Computed values

Nb-for-Te substitution in a freestanding 2H-phase MoTe2 monolayer by r2SCAN+rVV10 (remark: not checked against measurements) -> E_f(q=0) relative to bcc Nb and solid Te 3.24 eV
a vacancy of B beside O on N's site in free-standing monolayer h-BN by rev-vdW-DF2 (remark: a lower bound, as the guest's own compounds aren't counted; not checked against measurements) -> defect formation energy in the neutral charge state, B-rich limit, O2 gas as the O reservoir 2.77 eV, defect formation energy in the neutral charge state, N-rich limit, O2 gas as the O reservoir 2.77 eV
chlorine adatom defect on an unsupported 2H-WS2 monolayer with 2% in-plane biaxial tensile strain by r2SCAN+rVV10 (remark: not checked against measurements) -> E_f(q = 0), Cl2 gas reference 0.48 eV
In adatom defect on a suspended 1T-HfSe2 monolayer by r2SCAN+rVV10 (remark: depends on the cell's size; not checked against measurements) -> neutral defect formation energy relative to bulk In 0.43 eV
B adsorbed on free-standing single-layer 2H-MoSe2 by r2SCAN+rVV10 (remark: the same atoms are lower as another defect; not checked against measurements) -> neutral-defect formation energy with μ_B from α-B 3.63 eV